First-principles data

formula, case, functional, remark, ⟨d⟩ of the stretching bonds [Å], Cartesian interatomic force constant along the bond [eV/Å²], H···O hydrogen-bond length [Å]
amorphous SiO2 with 4.1 OH per nm², "band of the O-H stretch of hydrogen-bonded OH bonded to Si (the lower in wavenumber of 2 such; one mode per cell) at the reacting site before the step O-SiHCl2* + H2O → O-SiHCl(OH)* + HCl (earlier: SiHCl3 binds at O-H and loses Cl as HCl), 1.5 nm² cell", r²SCAN+rVV10, "one small patch, and a learned potential made the glass", 0.979, 40.6, 1.68